DFT results

compound	space group	case	experimental value	theory	remark	result
L12 PuPb3	-	-	-	r²SCAN	-	ΔEf -0.35 eV per atom
monoclinic potassium disilicate	C2/c, no. 15	-	K2Si2O5 (phase not stated): formation enthalpy = -593.5 kcal/mol, or -2.8596 eV/atom (298 K, crystalline, from the elements)	r²SCAN	-	ΔEf -2.73 eV per atom
orthorhombic Pd2B(110)	Pnnm, no. 58	-	-	RPBE	-	work function φ 4.18 eV
monoclinic TiSn9O20	C2/m, no. 12	-	-	r²SCAN	-	density 6.66 g/cc; E_hull (compound itself excluded from the hull) 11 meV/atom; cohesive energy (E_coh) 4.99 eV per atom
orthorhombic LaPdIn4(100)	Cmcm, no. 63	-	-	RPBE	-	work function φ 3.75 eV
monoclinic Ni3PtSi4(001)	P21/m, no. 11	spin polarization neglected	-	r²SCAN	-	work function φ 4.72 eV
ZnAlAsSe	R3m	-	-	G0W0 with spin-orbit coupling	-	computed band-gap energy 2.72 eV
tetragonal Fe5SiB2	I4/mcm, no. 140	-	-	r²SCAN	-	ΔEf -0.27 eV per atom
Cu2VO5	P21/c	-	-	r2SCAN+U+rVV10	-	compression modulus 62 GPa
tetragonal MgRuO4	I41md, no. 109	-	-	r²SCAN	the magnetic order is undecided	largest atom-resolved magnetic moment 0.90 μB; μ0M 0.36 T; absolute spin polarisation at the Fermi level 100 %; ferromagnetic stabilization energy relative to the lowest competing magnetic order 1 meV per magnetic atom
orthorhombic Mg2GeSiN4	Pmn21, no. 31	-	-	r2SCANh	-	computed lowest direct bandgap 3.91 eV; computed band-gap energy (incl. SOC) 3.91 eV; density 3.86 g/cc; E_hull (compound itself excluded from the hull) 55 meV/atom
Na2ZnSnO4	P2/m	-	-	r2SCAN+rVV10	-	elastic shear modulus 66 GPa; modulus of elasticity 166 GPa